Simulation summary

[RPBE ΔSCF on r2SCAN+rVV10 geometries] bare RuAl(110), surface Ru atom (bonded to 6 Al and 4 Ru, and to C of the adsorbate; level with the adsorbate-free surface's top heavy atom; one of 2 alike) beside reacted CF (split into C (on Al and Ru) and F (on Al and Ru)), coverage 1.00 per nm² (remark: its lab check passed, but had no case like this; other products may be lower): Ru 3d5/2 binding energy shift relative to the substrate peak = 0.48 eV